formula & space group & case & functional & remark & result \\
\hline
amorphous In2O3 & - & In atom (bonded to 6 O; 3.24 Å from the defect) at two interstitial H from a split H2 (charge 0; as one H on metal and a hydroxyl; the metals nearest to either H are In at 1.7 Å, In at 2.7 Å, In at 2.8 Å, In at 2.9 Å and In at 3.2 Å) & r²SCAN & not checked against measurements; a learned potential made the glass; includes a lasting rearrangement of the glass; with the core hole its sign may differ & initial-state In 1s core-level shift (CLS) from the mean In binding energy in the defect-free film 0.12 eV; initial-state In 1s core-level shift (CLS) from the same atom's binding energy in the pristine structure -0.16 eV \\
amorphous HfO2 with 6.7 OH per nm² & - & Ti atom (bonded to 4 I, and to 2 O of the surface) of intact adsorbed TiI4, coverage 0.84 per nm² & PBEsol ΔSCF on r2SCAN+rVV10 geometries & not checked against measurements; one small patch, and a learned potential made the glass; less sure, as electrons probably drifted into a level that the hole pulls down; less sure for a transition metal in a compound & core-level Ti 2p3/2 binding-energy shift (relative to Ti bonded to 4 I in gaseous titanium tetraiodide) -1.41 eV \\
α-Al2O3 & R-3c & W on Al's site, net spin 1 μB at charge -2 and 0 μB at charge -3 & r²SCAN & one charge is never the lowest (negative U); a lower state was found; such energies were too low in their lab check & vertical photoionization energy for electron emission from charge state -3 2.10 eV; vertical photoluminescence energy for hole capture at charge -3 5.05 eV \\
SiO2(101) (α-cristobalite, OSiMe3: 2.4 nm⁻², OH: 2.4 nm⁻²) & - & N atom (in a molecule with no bond to the surface; bonded to 3 C; one of 2 alike) of intact adsorbed 1,3-dimethylimidazol-2-ylidene, coverage 0.61 per nm² & r2SCAN ΔSCF on r2SCAN+rVV10 geometries & its lab check passed, but had no case like this; one of several forms of this termination & binding energy E_b of the nitrogen 1s level with respect to the vacuum level of the surface without adsorbates (calibrated to one measured line) 405.91 eV \\
rutile SnO2 & P42/mnm & Os on Sn's site, charge +1, spin 3/2, about D2h symmetry & DD-PBE0 on HSE06 geometries & - & total spin-up minus spin-down population of the O atoms 0.83 electrons; total spin-up minus spin-down population of the Os atoms 2.12 electrons; total spin-up minus spin-down population of the Sn atoms 0.06 electrons \\
[VO2F3]²⁻, H⁺/[VOF3(OH)]²⁻ couple in aqueous solution & - & - & PBE0-D3(BJ)/SMD//B3LYP-D4 with no outer waters & the same calculation in ωB97M-V/SMD missed its lab check; the method's mean absolute error on like measurements is 0.38 V & standard electrode potential vs SHE 0.76 V \\
wurtzite aluminum nitride & P63mc, hexagonal & Ge(Al)-Li(Al) associate, charge -1, atom: N with 1 Ge at 1.82 Å, 2 Al at 1.85 Å and 1 Li at 2.06 Å, 1.8 Å from the defect & r2SCAN ΔSCF & such values missed their lab check & N 1s core-electron binding energy shift (ΔCEBE) relative to the pristine lattice -0.70 eV; initial-state term of ΔE_B(N 1s) (defective minus perfect crystal) -0.56 eV; screening contribution to the N 1s binding-energy shift with respect to the pristine crystal -0.14 eV \\
the aqueous equilibrium [Ta(C2H3O2)(OH)5]⁻ + C2H4O2 ⇌ [TaO(C2H3O2)2(OH)2(H2O)]⁻ + H2O & - & ligand, in any protonation state: acetate & r2SCAN-D4/SMD//B3LYP-D4 with no outer waters & not checked against measurements, and ωB97M-V/SMD's mean absolute error on binding constants is 9.3 log units & log_10 K (25 °C) 2.5 \\
additional CH3 adsorbed on Al/Ir-terminated IrAl(110) precovered with 7.8 CH3 per square nanometre & - & 1.02 nm² cell & rev-vdW-DF2 & - & net charge of the adsorbed species by Bader analysis -0.20 e; adsorbate-induced work function change -0.20 eV; harmonic ν_max of the adsorbate 3090 cm⁻¹ \\
(2×2) phase of fcc-site O on Ir(111) at 1/4 ML coverage & - & C atom (bonded to O and Co; one of 2 alike) of intact adsorbed Co(CO)3(NO), coverage 0.98 per nm² & RPBE ΔSCF on r2SCAN+rVV10 geometries & its lab check passed, but had no case like this; partly dissociated, with a bond stretched by over 18%; at best metastable, as a reacted form is lower & C 1s binding energy (referenced to the Fermi level, calibrated to one measured line) 285.87 eV \\
3C-silicon carbide & F-43m, cubic & Cu(Si) defect, 3C polytype, charge -1, spin 1, about C3v symmetry, nucleus: Si with 4 C at 1.82 to 1.90 Å, 3.03 Å from the atom with the most spin, mean of 3 alike & r2SCAN on HSE06 geometries & - & Voronoi spin population of the atom 0.008 electrons \\
amorphous Ga-Zn-O with Ga:Zn = 1:1 & - & O atom (neighbours Zn at 1.93 Å (which has 4 O), Ga at 1.94 Å (4 O), Ga at 1.96 Å (5 O); 3.5 Å from the defect) at interstitial H (charge -1; as H on metal; nearest metals Ga at 1.5 Å, Zn at 2.1 Å, Ga at 2.7 Å, Zn at 2.9 Å and Ga at 3.1 Å) & HSE06 on r2SCAN geometries & such values missed their lab check; a learned potential made the glass; usually not the lowest form at this charge & oxygen-17 quadrupolar coupling C_Q -4.07 MHz; asymmetry parameter of the nuclear quadrupole interaction 0.70 \\